First-principles data

According to GGA-PBEsol, a (001)-oriented film of YAl (thickness of about 11 Å, with substitution of the outermost Al by In) has an E_vac − EF of 3.6 eV.